Calculated properties

post-perovskite CaPtO3 (130) surface by DFT (r2SCAN) -> surface energy 1.4 J m-2
AgZn2GaSe4 (102) surface (I-42m, #121) by DFT (r2SCAN) -> surface energy 0.4 J m-2
CsHS2O7 (010) surface (P-1, #2) by r2SCAN+rVV10 -> surface energy 0.2 J m-2
TaMo7 (010) surface (Immm, #71) by DFT (r2SCAN) -> surface energy 3.0 J m-2
Fe3Ir2 (001) surface (C2/m, #12) by DFT (r2SCAN) -> surface energy 2.7 J m-2
MnPd3Zn12 (112) surface (P4/mmm, #123) by DFT (PBEsol) -> surface energy 1.3 J m-2
defect chalcopyrite mercury indium selenide (100) surface by r2SCAN+rVV10 -> surface energy 0.5 J m-2
Ti10OsSb5 (211) surface (I422, #97) by DFT (r2SCAN) -> surface energy 1.6 J m-2
KNa2YBr6 (02-21) surface (R3, #146) by r2SCAN+rVV10 (remark: perhaps lowered by a distortion) -> surface energy 0.3 J m-2
trisodium antimonate (Na3SbO4) (P2/c, #13), (021) surface by DFT (r2SCAN) -> surface energy 0.8 J m-2
Ag2HgSiTe3Se (Cm), (11-1) surface by r2SCAN+rVV10 -> surface energy 0.4 J m-2
Fe3Pt4Al (112) surface (Pmmm, #47) by DFT (r2SCAN) -> surface energy 1.6 J m-2